InGaZnO₄ (amorphous, low density, 5.24 g/cm³), O atom (bonded to 2 Ga and 1 Zn; to 1 In, 2 Ga and 1 Zn without the defect; 3.40 Å from the defect) at an O vacancy (charge +2; the missing O was bonded to 1 In and 2 Ga; nearest metals Ga at 1.9 Å, Ga at 2.0 Å, In at 2.6 Å, In at 3.0 Å and Zn at 3.5 Å) / DFT (r2SCAN) (remark: such values missed their lab check; a learned potential made the glass) / quadrupole coupling C_Q of ¹⁷O: 4.78 MHz / field-gradient asymmetry η: 0.66